SrMg5TeSe5 [P1] / GW (G₀W₀@HSE06) / calculated electronic band gap 3.1 eV
Zn2SrGeSi [No. 107] / DFT-HSE06 / calculated electronic band gap 0.0 eV
AlCu2Ba, (11-20) slab, thickness: approx. 13 Å, indexing: ordered cell, substitution: Sr for outermost Ba / DFT-HSE06 / calculated electronic band gap 0.0 eV
tetragonal silicon(IV) sulfide / DFT-HSE06 / calculated electronic band gap 4.3 eV
Sr2GeO4 [P21/m], (100) surface, 10.8 Å film / AM05 / calculated electronic band gap 3.4 eV
NbMnNiAl [F-43m] / DFT-HSE06 / calculated electronic band gap 0.0 eV
BiAgBa [No. 187], (11-20) slab, 4.9 Å slab / r2SCAN+SOC / calculated electronic band gap 0.4 eV
In5AgMg4 [No. 123] / DFT-HSE06 / calculated electronic band gap 0.0 eV